{"compound": "LiO4Br", "system": "selenium replacing bromine in a sheet, substitution level 1/4", "method": "PET-OMat-S (machine-learned potential)", "substitution energy [eV]": -2.89}
{"compound": "GaAlO3", "space_group": "R32", "system": "phosphorus replacing oxygen (site 1 of 2), substitution level 1/24", "method": "GGA-PBEsol", "substitution energy [eV]": 8.43}
{"compound": "Cd2HgS3", "space_group": "Cm", "system": "chlorine replacing sulfur (next to 2 Cd and 2 Hg), substitution level 1/15", "method": "GGA-PBE", "substitution energy [eV]": -0.04}
{"compound": "ordered Hf0.5Ti0.5NiSn", "space_group": "Pmn2_1", "system": "indium replacing tin (next to 4 Hf, 4 Ni and 2 Ti), substitution level 1/8", "method": "PET-MAD-S 1.6 (machine-learned potential)", "substitution energy [eV]": 0.71}